[r²SCAN] Pd2Pb [P63/mmc, hexagonal]: cell parameter a = 4.660 angstrom, c-axis lattice parameter = 5.751 angstrom, volumetric mass density = 12.90 g/cm3, mean nearest-neighbour distance = 2.752 angstrom
[WC] LiIBr2 [P63/mmc, hexagonal]: cell volume per atom = 30.8 Å^3/atom
[MVS] Nd2MnReSn2 [P-4m2, tetragonal], external pressure of 4.5 GPa (remark: doubtful): net magnetization = 0.56 Bohr magnetons per atom
[BEEF-vdW] La2Co2CSi2 [C2/m]: DOS within ~0.2 eV of E_F = 0.665 states/eV per atom
[HSE06] BaYCo2O5 [P4/mmm, tetragonal], ferromagnetic (001) planes stacked antiferromagnetically: maximum site-projected spin moment = 2.336 Bohr magnetons
[AM05] Li2CP2 [I4/mmm, tetragonal]: hole effective mass (harmonic mean over directions) = 0.312 m_e
[HSE12s] RhLi7 [Fm-3m, cubic]: calculated VBM–CBM gap = 0.00 eV
[TM] Ta4VMn5 [P4/mmm, tetragonal] (remark: doubtful: it includes the strain energy of another functional's geometry): formation energy = -0.27 eV atom⁻¹
[LDA] Co3Ni [R-3m, rhombohedral]: net magnetization = 1.31 Bohr magnetons per atom
[MACE-MPA-0 (machine-learned potential)] Pu2O2Te [P-3m1, trigonal]: formation energy = -2.67 eV atom⁻¹
[CAM-B3LYP] Hf2PtSe6 [R-3]: calculated smallest direct gap = 4.101 eV
[r2SCAN+D3(BJ)] AgF2 [Immm], +4.5% biaxial strain in the (010) plane: DOS within ~0.2 eV of E_F = 0.582 states/eV per atom, mean Fermi velocity ⟨v_F⟩ = 2.170 10⁵ m/s, E(ε) − E(0) = 21.00 meV/atom, avg. in-plane stress (+ = tension) = 5.320 GPa
[HSE06+D3] C12Cl8N4S2 [C2/m, monoclinic], external pressure of 2 GPa: calculated VBM–CBM gap = 0.99 eV
[r²SCAN] ordered AcY2O4I0.5Br0.5 [I4/mmm, tetragonal]: calculated VBM–CBM gap = 2.47 eV
[MACE-MPA-0 (machine-learned potential)] VCrPt6 [P-6m2, hexagonal]: cell volume per atom = 14.9 Å^3/atom
[PBEsol] Y3LuTe2SeS [Pm, monoclinic]: mean bond length between the Y site and its 6 nearest neighbours = 2.924 angstrom
[HSE06] Ru2VO6 [P-421m]: DOS within ~0.4 eV of E_F = 0.280 states/eV per atom
[PBEsol] V3B4 [Immm, orthorhombic], -3% [001] uniaxial strain: DOS within ~0.2 eV of E_F = 0.399 states/eV per atom, E(ε) − E(0) = 15.75 meV/atom, applied uniaxial stress (σ > 0 for tension) = -20.55 GPa
[LDA] AlSiTe3 [C2/m, monoclinic]: cell volume per atom = 28.0 Å^3/atom
[PBEsol] KAgHgS2 [C2/m, monoclinic]: formation energy = -0.49 eV atom⁻¹
[r²SCAN] LuAuTe2 [R-3m, rhombohedral]: DOS within ~0.2 eV of E_F = 0.052 states/eV per atom
[SevenNet-l3i5 (machine-learned potential)] NiPtAgCuAl4 [Pmm2, orthorhombic]: lowest Γ-point phonon frequency excluding acoustic modes (imaginary reported as negative) = 64.16 cm⁻¹
[r²SCAN] MnFeSi2 [P21]: cell volume per atom = 11.4 Å^3/atom
[BEEF-vdW] TiV3Pb2Ge2 [P3m1, trigonal] (remark: doubtful): DOS within ~0.2 eV of E_F = 0.744 states/eV per atom, near-E_F spin polarization = -4.16 %, maximum site-projected spin moment = 0.702 Bohr magnetons